* β-Ge3N4 (P63/m), uniaxial [0001] strain of -1.6%: HSE06@PBE calculated band gap 3.30 eV
* Ba3SrTi2O8 (Amm2), lattice fixed to that of Ba3SrZr2O8: DFT-PBE (remark: doubtful) electron effective mass 0.76 m_e
* ordered Ta0.5Nb0.5N (Imm2): DFT-r2SCAN density of states within about 0.2 eV of the Fermi level 0.040 states/eV per atom
* CaCuOS (Pmmm): DFT-PBEsol formation energy -1.28 eV/atom
* NiFe3O6 (R3): PW91 magnetic moment 0.54 μB/atom
* Mg4CuO5 (I4/mmm), (001) plane strained biaxially by -2%: DFT-PBEsol volume 9.1 Å³/atom
* Ti3SnO8 (C2/m), -1.2% biaxial strain in the (001) plane: DFT (LDA) hole mass (harmonic mean over directions) 2.518 m_e, energy relative to the unstrained cell 2.893 meV/atom, mean in-plane stress, positive in tension -3.473 GPa
* SnSi4C5 (R3m): GFN1-xTB (tight binding) volume 11.7 Å³/atom